Computed values

Crystal	Symmetry	System	Theory	Remark	CBM energy above the H⁺/H₂ redox level at pH 7 (G₀W₀) [eV]	Limiting overpotential available for splitting neutral water at the most stable facet from one-shot GW [eV]
NaMg2AlTe4	I-42m	(101) facet, against: water	band alignment in G0W0 (on r2SCAN's bands)	about 0.3 eV less on a face of like energy	1.08	1.08
Cs2HfI4Br2	P4_2/mnm	(101) facet	band alignment in G0W0 (on r2SCAN's bands)	about 0.4 eV less on a face of like energy	1.19	1.19